Task: estimate the PBE0-D3(BJ) result for the gas-phase reaction YCl3(OH2) → YCl3 + H2O.
Answer: Y-O distance to the leaving ligand in the reactant 2.341 Å, total Wiberg-Mayer bond order to the leaving ligand 0.35, relaxed force constant of the bond that breaks 87 N/m, Bader charge on the leaving ligand in the reactant 0.05 e and electronic dissociation energy to unrelaxed fragments 122 kJ/mol

Task: estimate the PBE0-D3(BJ) result for the gas-phase reaction YCp2(OEt) → YCp2 + OEt.
Answer: Y-O distance to the leaving ligand in the reactant 2.015 Å, total Wiberg-Mayer bond order to the leaving ligand 0.95, relaxed force constant of the bond that breaks 288 N/m, Bader charge on the leaving ligand in the reactant -0.73 e and electronic dissociation energy to unrelaxed fragments 477 kJ/mol

Q: What does PBE0-D3(BJ) give for the gas-phase reaction YCp2(OSiMe3) → YCp2 + OSiMe3?
A: The Y-O distance to the leaving ligand in the reactant is 2.046 Å, the total Wiberg-Mayer bond order to the leaving ligand is 0.87, the relaxed force constant of the bond that breaks is 258 N/m, the Bader charge on the leaving ligand in the reactant is -0.75 e and the electronic dissociation energy to unrelaxed fragments is 556 kJ/mol.